Calculations on B3 zinc monoxide with GGA-PBEsol yield a lattice parameter a of 4.551 Å, a D_calc of 5.734 g/cm^3, a mean nearest-neighbour (NN) spacing of 1.971 Å and an average distance from Zn to its 4 nearest neighbors of 1.971 Å. When it is measured, a = 4.47 Å (zinc-blende). When ZnO (P63mc) is measured, the density is 5.6 g/cm³ (pigment).